{"compound": "ErLa2O4Cl", "space_group": "No. 123", "method": "hybrid DFT (HSE06)", "remark": "not the ground state", "largest spin moment on one atom [μB]": 2.959}
{"compound": "In2AlSb3", "space_group": "Imm2", "method": "AM05", "remark": "without LO-TO splitting", "highest zone-center phonon frequency [cm-1]": 305}